DFT results

With r²SCAN+rVV10//rev-vdW-DF2, we obtain for the reaction Ru(acac)2(CO)* → Ru(acac)2* + CO* on Ru(0001) (acac: acetylacetonate) (remark: the same calculation in rev-vdW-DF2 missed its lab check) an activation barrier from the adsorbed reactant of 0.61 eV.